Within r2SCAN+rVV10, HgRuBr2F4 [C2/m] is found to have a distance to the next valence band of its spin of 0.61 eV.
Ba2BiCmO6 [P21/c] was studied in r²SCAN, where its distance to the next valence band of its spin equals 0.00 eV.
Ba3CeV2O9 [C2] was studied in r2SCAN+U, where its distance to the next valence band of its spin equals 0.00 eV.
Within r2SCAN+rVV10, Sr2PaCl8 [C2/m] is found to have a distance to the next valence band of its spin of 2.53 eV and a distance to the valence top of the other spin of 2.53 eV.
Within r2SCAN+U, NiScF6 [R-3] is found to have a distance to the next valence band of its spin of 0.04 eV.
Within r2SCAN+rVV10, Rb3Tl3AgCl8 [C2/m] is found to have a distance to the next valence band of its spin of 0.00 eV.
Within r²SCAN, Na2SrOsO5 [Immm] is found to have a distance to the next valence band of its spin of 0.01 eV.
Within r2SCAN+rVV10, PdIrSe6 [P-1] is found to have a distance to the next valence band of its spin of 0.25 eV.
Tl2MnTe3O12 [R-3m] was studied in r²SCAN, where its distance to the next valence band of its spin equals 0.00 eV.
BaGd2Te4 [Pnma] was studied in r2SCAN+rVV10, where its distance to the next valence band of its spin equals 0.07 eV.
RbCrSnSe4 [Pm] was studied in r2SCAN+rVV10, where its distance to the next valence band of its spin equals 0.00 eV.
K2OsBr2Cl4 [C2/m] was studied in r2SCAN+rVV10, where its distance to the next valence band of its spin equals 0.04 eV.
Sr2NiRhO6 [P21/c] was studied in r2SCAN+U, where its distance to the next valence band of its spin equals 0.00 eV.
GdCrRuO6 [Cc] was studied in r2SCAN+U, where its distance to the next valence band of its spin equals 0.05 eV.
Gd6CoCl10 [P-1] was studied in r2SCAN+rVV10, where its distance to the next valence band of its spin equals 0.06 eV.
RbLiPuCl5 [C2/c] was studied in r2SCAN+rVV10, where its distance to the next valence band of its spin equals 0.00 eV and its distance to the valence top of the other spin equals 2.51 eV.